Calculated properties

At the rigid-ion Morse (force field) level, Mg₂ZnO₃ (C2/m, #12) (C2/m chemical order, 44% hetero-pairs) shows an energy per atom referenced to the C2/m-ordered phase with 50% unlike pairs of -0.545 meV atom⁻¹.